Simulation summary

At the r²SCAN level, TiOsIrAl in F-43m shows a magnetization M of 0.0 μB per atom. According to r²SCAN, Pd7Zn8 in Immm has a magnetization M of 0.0 μB per atom. According to r²SCAN, Ca3TlN in Pm-3m has a magnetization M of 0.0 μB per atom. According to HSE06, Li2NiGeO4 in C2/m has a magnetization M of 0.0 μB per atom. According to r²SCAN, La2MgHfO6 in P21/c has a magnetization M of 0.0 μB per atom. At the r²SCAN level, V2O in P42/mnm shows a magnetization M of 0.0 μB per atom. According to r²SCAN, LuGa3 in P63/mmc has a magnetization M of 0.0 μB per atom. At the PBEsol level, Zr3B4Se in P-6m2 shows a magnetization M of 0.0 μB per atom. According to r²SCAN, Mn4Ga3Ge in I4/mmm has a magnetization M of 0.0 μB per atom. At the r²SCAN level, Li3Pd2CuH9 in P4/mmm shows a magnetization M of 0.0 μB per atom. According to r2SCAN+U, LiPdCrO4 in Imma has a magnetization M of 0.0 μB per atom. According to r²SCAN, Mg2Hg in P4/nmm has a magnetization M of 0.0 μB per atom. At the r²SCAN level, ZnSiCO in R3m shows a magnetization M of 0.0 μB per atom. According to r²SCAN, Ca2PbTi2Ta2O12 in P1 has a magnetization M of 0.0 μB per atom. According to r²SCAN, Tc4Os4CN in P3m1 has a magnetization M of 0.0 μB per atom. According to r²SCAN, Cs4Al3Ti4BO16 in I-42m has a magnetization M of 0.0 μB per atom. At the r²SCAN level, Cs4TiSiAs4 in I222 shows a magnetization M of 0.0 μB per atom. At the revTPSS level, TiRe4N3 in P-6m2 shows a magnetization M of 0.0 μB per atom. At the r²SCAN level, B2CN in Amm2 shows a magnetization M of 0.0 μB per atom. According to r²SCAN, YIn2 in I41/amd has a magnetization M of 0.0 μB per atom. According to HSE06, Hf3O3N2 in R-3m has a magnetization M of 0.0 μB per atom. According to HSE06, SrNb2N4 in Pnma has a magnetization M of 0.0 μB per atom. According to HSE06+D3, K4ZnBi2 in R-3m has a magnetization M of 0.0 μB per atom. According to r2SCAN+rVV10, ClF3 in Pnma has a magnetization M of 0.0 μB per atom.